DFT results

The band of the bend of OH bonded to Si (one mode per cell) at the reacting site before the step O-HfCl(OH)2* + H2O → O-Hf(OH)3* + HCl (earlier: HfCl4 binds at O-H and loses Cl as HCl, then H2O replaces the grafted group's Cl with OH, releasing HCl (twice)) on SiO₂(101) (α-cristobalite, 4.9 single silanols/nm²) (cell area 1.6 nm²) was studied in DFT-PBEsol (remark: not checked against measurements), where its infrared intensity per cell for polarization perpendicular to the surface equals 25 km/mol.